DFT results

compound; space group; case; functional; remark; result
SiH2Cl2 on OH/H-terminated AlN(10-10), one OH per top Al and one H per top N; -; coverage 1.08 per nm², intact; ωB97M-V//r2SCAN+rVV10; "not checked against measurements; the surface is metastable, as it has a lower form"; adsorption energy (negative if bound) -0.58 eV
vacant O site with NH introduced, near the interface of amorphous HfO2 on amorphous In3GaZn2O8; -; 0.5 Å into the amorphous In3GaZn2O8 from interface 1; TASK; "one site in one model; a metastable level in HSE06; the glass itself may hold the carrier; the passivant doesn't stay bonded at the defect; includes a wider rearrangement of the stack; its depth differs with its charge; the same calculation in HSE06 missed its lab check"; (+2/+1) charge transition level above the VBM of amorphous In3GaZn2O8 0.21 eV
tetragonal SrTiO3; I4/mcm; Mg on Ti's site next to a vacancy of O, charge +1, spin 1/2, on the O site with 4 Sr and 2 Ti at a mean 2.49 Å, about C1 symmetry, nucleus: O with 2 Ti at 1.95 to 2.23 Å and 3 Sr at 2.63 to 2.89 Å, with the most spin, mean of 2 alike; HSE06 hybrid DFT; "this charge is never the stable one; some of the distortion may be the host's own"; "¹⁷O A-tensor eigenvalue of smallest magnitude 26.8 MHz; ¹⁷O A-tensor eigenvalue of intermediate magnitude 28.6 MHz; principal component of A(¹⁷O) with the largest absolute value -198 MHz; core-polarization contribution to the ¹⁷O isotropic hyperfine coupling constant 65.8 MHz"
cyclo[CH(SiH)CHCHCHCH]* → cyclo[CH(Si)CHCHCHCH]* + H* step on NiSi(010) (mixed Ni/Si termination, axes b < a < c); -; -; harmonic transition-state theory on optB88-vdW//rev-vdW-DF2; the same calculation in rev-vdW-DF2 missed its lab check on barriers; log10 of the reverse rate coefficient in s⁻¹ per surface site at 300 °C, for unit coverages of the reacting species 8.0
reaction Ni(PF3)* → Ni* + PF3* on Al-terminated NiAl(100); -; -; r2SCAN+rVV10//rev-vdW-DF2; "the same calculation in rev-vdW-DF2 missed its lab check; only an estimate, as no saddle converged"; reaction barrier measured from the adsorbed reactant 1.34 eV
surface step H2O* + F* → HF* + OH* on the Al/Cu-terminated (101) surface of θ-CuAl2; -; -; rev-vdW-DF2; not checked against measurements; reaction energy at infinite separation of the adsorbed species 0.65 eV
silicon; Fd-3m; Pt_Si at the vacancy-type Frank partial, Burgers vector 1/3⟨111⟩, line along ⟨110⟩, fault plane (111), core structure: 5/7 ring, with every atom fourfold, one defect per 15.4 Å of line; r2SCAN meta-GGA; not checked against measurements; "core-site defect level (0/-1) above bulk E_v 0.49 eV; charge transition level ε(+1/0) in the bulk, relative to the VBM 0.25 eV; charge transition level ε(0/-1) in the bulk, relative to the VBM 0.66 eV"
hydroxylated α-cristobalite SiO2(101) (single silanols, 4.9 OH/nm²); -; "reaction O-AlMe2* + tBuOH → O-AlMe(OtBu)* + CH4 (co-reactant's ligand exchange; following O-H* + AlMe3 → O-AlMe2* + CH4; the grafted Al is bonded to one O and one OH of the surface), 1.63 nm² cell"; r2SCAN+rVV10; -; "calculated energy gap of the unreacted thin slab including surface states 5.11 eV; calculated HOMO–LUMO gap of the thin slab at the TS (including surface states) 5.86 eV; calculated post-reaction bandgap of the thin slab with surface states included and any volatile product desorbed 6.24 eV"
aqueous-phase reaction of H2O with Si(OH)3-Si(SiH3)3 (Si cluster model) that breaks the Si-Si bond; -; 3 further explicit waters, in pure water, associative path; ωB97M-V/C-PCM//B3LYP-D4; "this method missed its lab check; the change with temperature is unreliable"; "log10 of the Eyring rate constant per bond (s⁻¹) in pure water at 80 °C 0.9; log10 of the Eyring rate constant per bond (s⁻¹) in pure water at 160 °C 1.6"
cyclo-C(CH2CH3)CH2CH2CH2CH/RuAl(110) (Al/Ru termination); -; -; optB88-vdW//rev-vdW-DF2; the same calculation in rev-vdW-DF2 missed its lab check on binding energies; "Gibbs adsorption energy within the harmonic approximation at 200 °C and 10 Pa -0.04 eV; Gibbs adsorption energy within the harmonic approximation at 300 °C and 10 Pa 0.25 eV; Gibbs adsorption energy within the harmonic approximation at 400 °C and 10 Pa 0.54 eV"
F-precovered Mo(321) (10.8 F per nm²) with adsorbed HCOO; -; 1.11 nm² cell; rev-vdW-DF2; -; "total net Bader charge summed over the adsorbate atoms -0.60 e; work-function difference between the surface with and without the adsorbate -0.16 eV; highest harmonic vibrational frequency of the adsorbate 2997 cm^-1"
the aqueous cleavage of the Zr-O bond of Zr(OH)2F-OZr(OH)3 (a cluster model of ZrO2) by HF; -; 3 further explicit waters, etchant at 1 mol/L, a path on which the metal first binds the new group; PBE0-D3(BJ)/SMD//B3LYP-D4; "this method missed its lab check; includes the metal's uptake of water; the metal may hold too few waters; forms with a further bridge, which can be much lower, were left out"; "first transition-state free energy referenced to the reactants at infinite separation (zirconium–fluorine bond formation, 25 °C) -36.8 kJ/mol; ΔG of the first intermediate (bond unbroken, new non-aqua ligand on the metal) vs. separated reactants at 25 °C -98.2 kJ/mol; Gibbs energy ΔG at 25 °C of transition state 2 (2 hydrogen transfers) referenced to infinitely separated reactants -54.9 kJ/mol; Gibbs free energy of the second intermediate (bond intact, new non-water ligand on the metal) relative to the separated reactants at 25 °C -100.9 kJ/mol; G_rel of the 3rd TS (Zr-O bond-breaking step, T = 25 °C, zero at isolated reactants) -57.9 kJ/mol"